DFT results

When the vacancy–Ca complex (V_O–Ca_Hf) in m-HfO2 (q = -1, S = 1/2, 3-fold coordinated O site with a mean Hf–O distance of 2.08 Å, approximate C1 symmetry) is calculated with r2SCAN on HSE06 geometries, the total net spin on calcium atoms is 0.12 electrons, the total net spin on hafnium atoms is 0.57 electrons and the total net spin on oxygen atoms is 0.30 electrons.
When the F–Ca complex (F_N–Ca_Ga) in wurtzite GaN [P6_3mc] (0 charge state, S = 1/2, symmetry close to C1) is calculated with PBEsol on HSE06 geometries (remark: this charge is never the stable one), the total net spin on calcium atoms is 0.07 electrons, the total net spin on fluorine atoms is 0.10 electrons, the total net spin on gallium atoms is 0.46 electrons and the total net spin on nitrogen atoms is 0.37 electrons.
When the Zr–Ca complex (Zr_Y–Ca_Y) in cubic O3Y2 [Ia-3] (q = +1, S = 1/2, 6-fold and 6-fold coordinated Y sites with mean O–Y distances of 2.28 and 2.28 Å, approximate C1 symmetry) is calculated with PBEsol on HSE06 geometries, the total net spin on calcium atoms is 0.00 electrons, the total net spin on oxygen atoms is 1.02 electrons, the total net spin on yttrium atoms is -0.02 electrons and the total net spin on zirconium atoms is 0.00 electrons.